First-principles data

Formula, System, Method, Remark, Energy change on reactant adsorption (adsorbed minus separated) [eV], E(separated products) − E(separated reactants) [eV], Energy of reaction ΔE_r at the most favourable site studied (reactants and products both separated) [eV], "Reaction energy ΔE from non-interacting reactants to adsorbed products, desorption not included [eV]", ΔE for desorption of the volatile product [eV]
"SiO2(101) (α-cristobalite, 4.9 single silanols/nm²)", "reaction O-SnCl3* + NH3 → O-SnCl2(NH2)* + HCl (co-reactant's ligand exchange; following O-H* + SnCl4 → O-SnCl3* + HCl; the grafted Sn is bonded to one O of the surface), lateral cell size 1.63 nm²", r2SCAN+rVV10, not checked against measurements, -1.34, 0.56, 0.45, 0.04, 0.52